Q: What does transition-state theory on r2SCAN+rVV10 give for the reaction O-H* + CoCp2 → O-Co(C5H5)* + CpH (CoCp2 = bis(cyclopentadienyl)cobalt) on OH-terminated amorphous SiO₂ (4.1 OH nm⁻²) (1.45 nm² cell, gas at 10 Pa) (remark: this method missed its lab check on sticking probabilities; a spin crossing wasn't calculated; its electronic state is in doubt; one patch of a glass that a learned potential made; other bonds change too; the slab has a lower form)?
A: The log10 of the net rate per site in s⁻¹ at 150 °C, for this reaction in the absence of competing ones is -1.5, the log10 of the net rate per site in s⁻¹ at 250 °C, for this reaction in the absence of competing ones is -1.1, the log10 of the net rate per site in s⁻¹ at 350 °C, for this reaction in the absence of competing ones is -1.0 and the log10 of the net rate per site in s⁻¹ at 450 °C, for this reaction in the absence of competing ones is -1.0.